Simulation summary

When rock-salt titanium carbide [Fm-3m] is calculated with vdW-DF-C09, the N(E) within ~0.4 eV of E$_{F}$ is 0.160 states/eV per atom. We ran PBE on ZrTaC$_{2}$ [P4/mmm] ((1+1) SL) and found that its N(E) within ~0.4 eV of E$_{F}$ is 0.281 states/eV per atom. When ε-hafnium dihydride is calculated with PBEsol, the N(E) within ~0.4 eV of E$_{F}$ is 0.184 states/eV per atom and the maximum phonon frequency at Γ (simulation cell) is 1383 cm^-1. When CdO2Sr [P4/mmm, No. 123] is calculated with LDA (remark: doubtful), the N(E) within ~0.4 eV of E$_{F}$ is 0.027 states/eV per atom. When Sc2SeS [P4/mmm] is calculated with SCAN, the N(E) within ~0.4 eV of E$_{F}$ is 0.510 states/eV per atom. When TaTiAl$_{6}$ [Cmmm] is calculated with PBE, the N(E) within ~0.4 eV of E$_{F}$ is 0.311 states/eV per atom and the formation energy referenced to the I4/mmm phases of TiAl$_{3}$ and TaAl$_{3}$ is -7.674 meV/atom. We ran PBEsol+SOC on rock-salt hafnium carbide [Fm-3m] and found that its N(E) within ~0.4 eV of E$_{F}$ is 0.143 states/eV per atom. We ran PBEsol on Al [I4/mmm] and found that its N(E) within ~0.4 eV of E$_{F}$ is 0.395 states/eV per atom, its G$_{VRH}$ is 31.96 GPa, its E$_{Hill}$ is 84.88 GPa, its elastic stiffness constant C$_{11}$ is 134.3 GPa, its elastic stiffness constant C$_{12}$ is 55.47 GPa and its elastic stiffness constant C$_{13}$ is 62.35 GPa. As measured, Al (Fm-3m) has a shear modulus of 26.5 GPa (298 K) and a Young's modulus of 71 GPa (in tension).